Simulation summary

| crystal | symmetry | theory | result |
|---|---|---|---|
| SrAl₂HfO₆ (strontium aluminum hafnium oxide) | No. 121 | r2SCAN meta-GGA | density 6.855 g/cm³; mean distance to the nearest neighbour 1.975 Å; lattice constant a 5.195 Å; lattice constant c 7.468 Å; mean distance from the Hf site to its 4 nearest neighbours 2.100 Å |
| Fe2P-type Pt₂Ge | - | optB86b-vdW | density of states within about 0.2 eV of the Fermi level 0.226 states/eV per atom |